r²SCAN predicts that a Ga atom (bonded to 4 O; 3.37 Å from the defect) at an O vacancy holding two H (charge 0; as two H on metals; the missing O was bonded to 2 Ga and 1 Zn; nearest metals Ga at 1.7 Å, Ga at 1.9 Å, Zn at 2.0 Å, Zn at 3.8 Å and In at 3.9 Å) in amorphous InGaZnO₄ (a-InGaZnO₄) (remark: not checked against measurements; a learned potential made the glass; with the core hole its sign may differ) has an initial-state Ga 1s binding-energy shift (relative to its element's mean in the defect-free film) of -0.03 eV and an initial-state Ga 1s binding-energy shift (relative to the same atom without the defect) of -0.01 eV.